unpassivated silicon (100) in the p(2×2) tilted-dimer structure, Si atom (in C3H9Si; bonded to 3 C, and to Si of the surface) of reacted SiMe3F (split into C3H9Si (on Si) and F (on Si)), adsorbate coverage of 0.85 per nm² | r2SCAN ΔSCF on r2SCAN+rVV10 geometries (remark: its lab check passed, but had no case like this; other products may be lower) | core-level Si 2p3/2 binding energy (from the vacuum level of the adsorbate-free surface, calibrated to one measured line) 104.82 eV | core-level Si 2p3/2 binding-energy shift (relative to the substrate's own line) 0.58 eV | initial-state part of the Si 2p3/2 shift (relative to the substrate's own line) -0.49 eV | final-state (screening) part of the Si 2p3/2 shift (relative to the substrate's own line) 1.07 eV